When LiCo2S2O2 (Cm) (biaxial ε∥ = +0.8%, (001) plane) is calculated with PBEsol, the unit-cell edge length a is 10.37 Å, the lattice constant b is 6.109 Å, the unit cell dimension c is 6.322 Å, the ρ is 4.459 g/cm^3, the average nearest-neighbour interatomic distance is 1.970 Å and the minimum first-shell coordination distance d_min of S is 2.176 Å.
We ran rev-vdW-DF2 on PbSiC2 (P-3m1) (on the lattice of GeSiC2) and found that its mean density of states in a window of roughly ±0.2 eV centred on EF is 0.398 states/eV per atom.